* C₆H₂₂Cl₄N₂Sn (P1̄, triclinic): r2SCAN+rVV10 average partial charge on nitrogen by Bader partitioning -1.12 e, average partial charge on hydrogen by Bader partitioning 0.14 e, average partial charge on tin by Bader partitioning 1.83 e, average partial charge on carbon by Bader partitioning 0.03 e, average partial charge on chlorine by Bader partitioning -0.72 e
* AgHg(BF4)F2 (P1): r2SCAN+rVV10 energy above the convex hull 89 meV per atom, crystal binding energy relative to isolated atoms 3.88 eV atom⁻¹, crystal density 5.67 g cm⁻³, ΔHf (incl. SOC) -2.153 eV atom⁻¹